Computed values

TiInO3 (R3c); AM05 (remark: doubtful: it includes the strain energy of another functional's geometry); formation energy referenced to the R-3c phases of In2O3 and Ti2O3: 89.21 meV atom⁻¹
Sn2S3Te (P3m1); r2SCAN+D3(BJ); lattice parameter along the a axis: 3.757 angstrom; lattice parameter c: 12.31 angstrom
YSc5N6 (Cmmm); PET-MAD-S 1.6 (machine-learned potential); heat of formation: -2.14 eV/atom
PdNi2 (No. 164); revPBE; net magnetization: 0.55 Bohr magnetons per atom
(100) ordered Hf0.5Zr0.5O2 surface (No. 59), d_slab = 7.1 Å; PBE; ionization potential: 5.79 eV
WMoSe3Te (No. 156), As replacing Te (AsTe), 1 out of 4; rev-vdW-DF2; energy of substitution: 0.49 eV
W3Al2MoN6 (No. 8); PBE; heat of formation: -0.45 eV/atom
alpha-SnS (Pnma), Ga substituting for Sn, 25% Ga; rev-vdW-DF2; lattice parameter along the a axis: 10.73 angstrom; unit-cell edge length b: 3.774 angstrom; lattice parameter c: 4.657 angstrom; doped-site bond distance d_avg, averaged over the 3 nearest neighbours: 2.433 angstrom; relative change in mean atomic volume: -4.127 %
AlS (No. 186), I replacing S (IS) (site 1 of 4), 1 out of 24; r2SCAN+D3(BJ); calculated largest gap near E_F: 1.338 eV; calculated E_LUMO − E_HOMO: 0.000 eV
TaNbC (No. 156), Cr replacing Nb (CrNb), 1 out of 9; PBEsol; lattice parameter along the a axis: 3.088 angstrom; lattice parameter c: 4.908 angstrom; doped-site bond distance d_avg, averaged over the 3 nearest neighbours: 2.046 angstrom; relative change in mean atomic volume: -1.446 %
(11-20) w-BN surface (No. 186), d_slab = 5.1 Å; SCAN; ionization potential: 6.86 eV
pyrite-type PdSe2; LDA; density of states within about 0.4 eV of the Fermi energy: 0.555 states/eV per atom
rock-salt RbF, neutral vacant F site (VF), 32-atom host supercell; PBE; average outward displacement of the defect's nearest neighbors: 0.094 angstrom; maximum change in position of a host atom: 0.094 angstrom
(110) TiVSi4 surface (No. 22), d_slab = 6.1 Å; PBE; average nearest-neighbor distance ⟨d_NN⟩: 2.455 angstrom; separation of the film's two opposite outermost atomic planes: 5.228 angstrom; shortest nearest-neighbor distance: 2.429 angstrom
beta-ZrNCl; r2SCAN; CBM effective mass: 0.81 mₑ
Si2N2O, slab model of the (010) surface, thickness ~8 Å, P replacing the outermost N atoms; PBE+D3; ionization potential: 5.48 eV
Mo4S5Te3 (Pm); HSE06@PBE; calculated band gap: 0.68 eV
BiYO2Te (No. 107); HSE03; calculated largest gap near E_F: 1.557 eV; calculated E_LUMO − E_HOMO: 1.557 eV
(100) ordered Sn0.25Si0.75 surface (No. 10), d_slab = 17.1 Å, hydrogen termination; SevenNet-l3i5 (machine-learned potential); surface formation energy with respect to the bulk and H2 molecules: 0.194 J/m²
SnSSe (No. 186), neutral S self-interstitial (S_i), (0001) biaxial strain ε = +1.6% (indexed on the ordered crystal's axes), 24 atoms per cell; LDA; calculated E_LUMO − E_HOMO: 0.000 eV
Ge3Si5 (R3m); PBE; lattice parameter along the a axis: 3.945 angstrom; lattice parameter c: 38.62 angstrom
Y3Ti3Al2C2 (No. 99), neutral vacant Al site (VAl) (8-fold site), relative to the pure elements, supercell of 30 atoms; r2SCAN; energy of formation: 3.27 eV
MnPSe3 (No. 12), two-dimensional structure, layer count 1; LDA; net magnetization: 0.94 Bohr magnetons per atom
Sc2AlB5N8 (No. 8); PBEsol; heat of formation: -1.08 eV/atom